With HSE06 on r2SCAN+rVV10 geometries, we obtain for Zn-doped rocksalt GaN with 12.5% cation substitution and charge-compensating vacancies on 4.17% of the nitrogen sites (zero stress, one Ga42Zn6N46 special quasirandom structure (SQS)) (remark: this method missed its lab check) a calculated band gap (counting any defect levels) of 1.99 eV.

Calculations on the Langmuir–Hinshelwood step Zn(C2H5)* + RhCl(CO)2* → Zn(C2H5)Cl* + Rh(CO)2* on Rh(111) with harmonic transition-state theory on optB88-vdW//rev-vdW-DF2 (remark: the same calculation in rev-vdW-DF2 missed its lab check on barriers; no saddle was found on the path; a reactant or product has no intact minimum) yield a log10 of the forward rate constant in site⁻¹ s⁻¹ at 200 °C and unit coverages of 11.4, a log10 of the forward rate constant in site⁻¹ s⁻¹ at 300 °C and unit coverages of 11.7 and a log10 of the forward rate constant in site⁻¹ s⁻¹ at 400 °C and unit coverages of 12.0.

With rev-vdW-DF2, we obtain for the reaction Rh(CH2CHCH2)(CO)2* → Rh(CO)2* + CH2CHCH2* on Al/Rh-terminated RhAl(110) (remark: this method puts whole depositions too far uphill) a reaction energy with each species adsorbed separately of -0.30 eV.

Calculations on wurtzite AlN with Ca on 8.33% of the cation sites and Ti on 8.33% of the cation sites ((0001) film at -3% biaxial strain, one quasi-random Al40Ca4Ti4N48 cell) with DFT-r2SCAN (remark: not checked against measurements) yield a lattice parameter a of 3.088 Å and a lattice constant c of 5.138 Å.

With DFT-r2SCAN, we obtain for the fcc Au Σ17[001](410) symmetric tilt GB (remark: this method missed its lab check) a γ_GB of 0.421 J/m² and an excess volume per unit area of 0.34 Å.

Calculations on the gas-phase dissociation SiF4 → SiF3 + F with r2SCAN-D4//ωB97X-D3(BJ) (remark: not checked against measurements) yield a bond dissociation energy (BDE) at 0 K of 6.84 eV.

Calculations on O substituting for Ir in an off-center position in iridium (Fm-3m, #225) with DFT-r2SCAN yield an Ω_rel (supercell size: 216 sites) of 0.7 Å^3, a minimum interatomic distance between the defect atom and Ir of 1.98 Å, an off-centre displacement of the O defect atom from its site of 1.19 Å and a QTAIM charge of the O defect atom of -0.85 e.

With r2SCAN+rVV10, we obtain for one V atom on a free-standing octahedral (1T) SnS2 monolayer missing one S atom from its upper face (adsorption site on approach from below) an electrons lost by V according to Bader charge analysis of 1.27 e, a Hirshfeld atomic spin moment, V of 2.29 μ_B, a net magnetic moment (spin) of 3 μ_B, a shortest V-S distance of 2.25 Å and a shortest V-Sn distance of 2.75 Å.